We ran rev-vdW-DF2 on Pt3MnSe8 (space group C2/m, No. 12) and found that its formation energy is -0.38 eV per atom. When AuAgK2Rb2Sb2 (space group Pm, No. 6) is calculated with r2SCAN, the formation energy is -0.55 eV per atom. We ran HSE06+D3(BJ) on Ga4In2SeS5 (space group Cm, No. 8) (+1.8% shear strain between [010] and [100]) and found that its theoretical band gap is 1.98 eV. We ran r2SCAN on Mn3Co4Si (space group P4/mmm) and found that its formation energy is -0.31 eV per atom.